monoclinic HfZr3Pd4 (space group Pm) by DFT-r2SCAN => nearest-neighbour Zr–Pd distance 2.76 angstrom, nearest-neighbour Hf–Pd distance 2.79 angstrom
monoclinic LiAc2NpS6 (space group P21/c) by DFT-r2SCAN => nearest-neighbour Li–S distance 2.52 angstrom, nearest-neighbour Np–S distance 2.57 angstrom, nearest-neighbour Ac–S distance 3.00 angstrom
trigonal Sr2Cu2CmRuO9 (space group P3m1) by DFT-r2SCAN => nearest-neighbour Cu–O distance 1.91 angstrom, nearest-neighbour Ru–O distance 1.91 angstrom, minimum Cm–O interatomic distance 2.53 angstrom, nearest-neighbour Sr–O distance 2.66 angstrom
monoclinic Li2UBr6 (space group C2/m) by r2SCAN+U => nearest-neighbour Li–Br distance 2.70 angstrom, nearest-neighbour U–Br distance 2.79 angstrom